DFT results

| formula | symmetry | system | method | remark | result |
|---|---|---|---|---|---|
| Al on Si's site with added H near the interface of SiO2 on Si(001) | - | 3.6 Å into the Si from interface 1 | hybrid DFT (HSE06) | one site in one model; not checked against measurements | binding energy (positive = bound) relative to interstitial H located 7.1 Å into the Si, with the Fermi level at the Si valence band maximum 1.10 eV; BE vs. interstitial H at depth 7.1 Å in Si (E_F at Si midgap, positive = bound) 1.22 eV; hydrogen binding energy relative to its interstitial position 7.1 Å into the silicon (Fermi energy at the conduction-band minimum of Si, positive if favourable) 0.56 eV |
| wurtzite AlN | P63mc | Si on Al's site next to Si on Al's site, charge 0, atom: Si with 3 N at 1.79 to 1.80 Å and 2 Al at 2.40 to 2.41 Å, part of the defect | PBEsol ΔSCF on r²SCAN geometries | such values missed their lab check; the frozen core may make Si's shifts 10 to 20% too large | Si 2p core-level binding energy shift relative to substitutional Si on the Al site in charge state +1 -2.28 eV |
| initially bare TiN(100) with 8.4 O_N substitutions per nm² | - | recoil ejection of TiO3 from the surface, kick along the outward normal to the group TiO3 as a whole with ligands that it shared with its neighbours, which has 2 Ti-N and 12 O-Ti bonds to the surface and whose Ti lies 0.36 Å below the highest atom, 0.71 nm² cell at 0 K, one trajectory after a recoil of 23.21 eV, the departing fragment being the kicked atoms with any ligands that hung on them, less any that have broken away | r²SCAN molecular dynamics | - | retarding force on the leaving fragment at 80.59 fs 3.29 eV/Å; retarding force on the leaving fragment at 104.56 fs 3.71 eV/Å; retarding force on the leaving fragment at 167.63 fs 0.34 eV/Å; retarding force on the leaving fragment at 170.15 fs 0.29 eV/Å; retarding force on the leaving fragment at 199.08 fs 0.23 eV/Å |
| Si | Fd-3m, No. 227 | Ag interstitial at the Lomer dislocation, Burgers vector 1/2⟨110⟩, line along ⟨110⟩, glide plane (001), core structure: 5/7 ring, one defect per 15.4 Å of line | dielectric-dependent r²SCAN hybrid on r²SCAN geometries | the same calculation in r2SCAN missed its lab check; the crystal between the cell's cores is strongly sheared | binding energy to the dislocation in charge state +1 (positive = attractive) 1.28 eV |
| the aqueous conversion of [Cu(C6H12NO4)(H2O)2]⁺ (distorted octahedral, doublet, ligand bound by 2 alcohol OH, 1 amine N and 1 carboxyl O, protonated at coordinated alcohol O ×2) to [Cu(C6H12NO4)(H2O)]⁺ (square pyramidal, doublet, ligand bound by 2 alcohol OH, 1 amine N and 1 carboxyl O, protonated at coordinated alcohol O ×2) | - | balanced by liquid water; ligand, in any protonation state: bicinate | LC-ωPBE-D3(BJ)/SMD//B3LYP-D4 with no outer waters | not checked against measurements | ΔG°(25 °C) -4.2 kJ mol⁻¹ |
| HfO2 in the tetragonal P42/nmc phase with 6.25% calcium and 6.25% tungsten substitution on the cation sublattice | - | stress-free, one quasi-random Hf28Ca2W2O64 cell | r²SCAN+rVV10 | the tetragonal cell is distorted, and is tetragonal only on average | effective coordination number of Ca 7.4; mean bond distance of Ca to its bonded neighbours 2.350 angstrom; effective coordination number of Hf 6.5; mean bond distance of Hf to its bonded neighbours 2.126 angstrom; effective coordination number of W 5.1; mean bond distance of W to its bonded neighbours 1.875 angstrom |
| RuAl(110) at a terrace Cl density of 4.0 per nm² | - | etch step *RuCl3 + *Cl → RuCl4(g) (the Ru is an adatom, and takes Cl from the terrace), 1.00 nm² cell | r²SCAN+rVV10 | not checked against measurements; r2SCAN+rVV10's magnetism here may be an artefact | energy barrier 0.02 eV; E_a,rev (from the adsorbed products) 0.52 eV |
| m-HfO2 | - | complex formed by substitutional carbon on the oxygen site and substitutional strontium on the hafnium site, in its lowest form at each charge | hybrid DFT (HSE06) | the supercell may bias an open shell's anisotropy; not checked against measurements | linear strain dependence of the formation energy under in-plane biaxial tension on (001), defect charge -1, Fermi level pinned at the valence band edge -411 meV/%; strain derivative of the defect formation energy under uniaxial tension along [100], charge state -1, Fermi level at the VBM -197 meV/% |
| a-InZnO (In:Zn = 1:1) | - | Zn atom (with a share of the trapped electrons; neighbours O at 1.92 and 2.06 Å; nearest metal Zn at 2.54 Å; 2.66 Å from the defect) at an O vacancy holding one H (charge -1; as H on metal; the missing O was bonded to 1 In and 3 Zn; nearest metals Zn at 2.2 Å, Zn at 2.2 Å, Zn at 2.2 Å, In at 2.3 Å and Zn at 2.7 Å) | DFT (r2SCAN) | a learned potential made the glass; it may ionize in a larger cell; metals trap two of the electrons, and in HSE06 such forms are almost never as stable as charge +1 | change in atomic-sphere s occupancy Δn_s (same atom, with the defect minus without) 0.15 |
| a Si dangling bond (backed by three Si) near the interface of HfSiO4 on Si(001) | - | 0.5 Å into the Si from interface 2, the lower (001) face of Si against HfSiO4, total charge 0, reaction: Si-H → H in one of that atom's back bonds | r²SCAN + transition-state theory with a kT/h prefactor | one path at one site in one model; the same calculation in HSE06 missed its lab check | log10 of the zero-point-energy-corrected forward reaction frequency in Hz (s⁻¹) at 125 °C -6.4; log10 of the zero-point-energy-corrected forward reaction frequency in Hz (s⁻¹) at 400 °C 1.7 |
| beta-Ga2O3 | C2/m, No. 12 | substitutional potassium on the gallium site, on the Ga site with 6 O neighbours at a mean 2.00 Å, net spin 1 μB at charge +1 and 0 μB at charge 0 | DFT (r2SCAN) | the same atoms are lower as another defect; from an extrapolated curve; such barriers missed their lab check, and real ones can be far lower | Marcus activation energy for electron capture by the defect in charge state +1 0.94 eV |
| amorphous In-Ga-Zn-O (In:Ga:Zn = 10:1:1) | - | O atom (neighbours Ga at 1.84 Å (which has 4 O), In at 2.05 Å (6 O), In at 2.10 Å (5 O); 3.77 Å from the defect) at interstitial H (charge -1; as H on metal; nearest metals Zn at 1.9 Å, Ga at 2.0 Å, In at 2.1 Å, In at 3.1 Å and In at 3.1 Å) | LAK on r²SCAN geometries | such values missed their lab check; a learned potential made the glass; usually not the lowest form at this charge | ¹⁷O C_Q 4.02 MHz; quadrupolar asymmetry parameter η_Q 0.36 |
| rhombohedral perovskite LaAlO3 | - | substitutional rhodium on the lanthanum site | hybrid DFT (HSE06) | a charge may not be stable | most positive stable charge 3 e; lowest stable charge state q -3 e |
| normal spinel MgAl2O4 | - | substitutional sulfur on the oxygen site, with the pure elements as reservoirs | rev-vdW-DF2 with HSE06 band edges | not checked against measurements | E_form (E_F at midgap) 5.39 eV; ground-state defect charge for E_F − E_V = E_g/2 0.00 e |
| SiHCl3* → SiHCl2* + Cl* on Co/Si-terminated CoSi(100) with 4.3 preadsorbed PF3 per nm² | - | 1.17 nm² cell | harmonic transition-state theory on RPBE//rev-vdW-DF2 | the saddle has no imaginary mode on a rigid slab; an earlier saddle may be higher | log10(k_rev/s⁻¹) at 300 °C, per site at unit coverages -6.4; log10 of the reactive sticking probability at 300 °C, assuming no blocking by the layer -31.6 |
| α-Ga2O3 (R-3c) with W at 6.25% of the Ga positions and a dopant density of 2.6 × 10²¹ /cm³ | - | periodic array of neutral dopants, at the undoped r2SCAN lattice, no spin-orbit coupling | TASK on r²SCAN geometries | not checked against measurements | projection of the CBM state onto W 1.4 %; conduction band edge spin splitting (minority minus majority) 0.116 eV |